DFT results

## Mg10AlIn3 (Cm)
PBE results
heat of formation: -0.1 eV atom⁻¹

## InAlP2 (P-4m2), (100) surface, 6.0 Å film
optB86b-vdW results
calculated energy gap: 0.5 eV
expt.: Al0.5In0.5P (alloy, F-43m): smallest direct gap = 2.61 eV (film, 6e+17 carriers per cm³, p-type cladding layer in laser structure, photoreflectance)

## GeBiSbTe4, sheet
PBEsol results
remark: doubtful
E_vac − E_VBM: 4.6 eV

## tetragonal Al₂GaInN₄ (I4̄), neutral gallium on the indium site, calculated in a cell of 32 atoms
PBEsol results
calculated largest spacing between adjacent energy levels near the Fermi level: 1.964 eV
calculated ε(lowest unoccupied) − ε(highest occupied): 1.964 eV

## γ-Ge3N4 (Fd-3m), O substituting for N, 1 in 16
PBEsol results
energy of substitution: -1.2 eV

## orthorhombic copper diselenide (Pnnm), indium substitutional on copper, 1 of 8 replaced
PBEsol results
energy of substitution: -0.5 eV

## orthorhombic Co₃NiSi₈ (Pmmm)
RPBE results
density of states within about 0.4 eV of the Fermi energy: 0.261 states/eV per atom

## rhombohedral Al₂CS(112̄0) (R3m), thickness t = 13.8 Å
HSE06@PBE results
E_vac − E_CBM: 3.6 eV